compound  symmetry  theory  result
rhombohedral PtBa4O6  R-3c  r²SCAN  density 7.25 g/cm^3; decomposition energy ΔE_d (compound minus competing phases) -27 meV atom⁻¹; atomization energy per atom 5.17 eV atom⁻¹
GaAs:Mg ([Mg] = 10^18.4 cm⁻³, growth temperature 500 °C, anion share 0.5)  -  VASP (PBEsol with hybrid band edges)  log10 p (cm^-3) 18.20; acceptor binding energy 0.0203 eV; log10 of the compensating charge concentration in cm⁻³ 17.53; dopant supersaturation 0.264 eV
orthorhombic potassium metaarsenite  Pbcm  r2SCAN+rVV10  total magnetic moment per atom 0.0 μ_B/atom
30% AlN-alloyed GaN:Mg (N_Mg = 10^16.8 cm⁻³, T_growth = 600 °C, anion share = 1)  -  VASP (PBEsol with hybrid band edges)  acceptor binding energy 0.736 eV